{"formula": "ordered Hf0.5Zr0.5O2", "sg": "Pc", "case": "N_O-Mg_Hf, polar orthorhombic phase, Hf and Zr in alternate (001) planes, charge +2, spin 1/2, on the O site with 2 Hf and 1 Zr at a mean 2.11 Å, about C1 symmetry, nucleus: Zr with 7 O at 2.09 to 2.29 Å, 3.02 Å from the atom with the most spin", "xc": "HSE06 hybrid DFT", "remark": "the isotropic part is numerically unsure by about 3 MHz; the isotropic part lacks core polarization", "⁹¹Zr Fermi contact term A_iso [MHz]": -21.3}
{"formula": "monoclinic ZrO2", "sg": "P21/c", "case": "point defect Mo_Zr, charge +1, spin 1/2, about C1 symmetry, nucleus: Zr with 7 O at 2.05 to 2.27 Å, 3.43 Å from the atom with the most spin", "xc": "r2SCAN on HSE06 geometries", "remark": "hardly checked against measurements for such a metal; the isotropic part is numerically unsure by about 3 MHz; the isotropic part lacks core polarization; in a test radical the isotropic part was over 25% off the all-electron value", "⁹¹Zr Fermi contact term A_iso [MHz]": -14.8}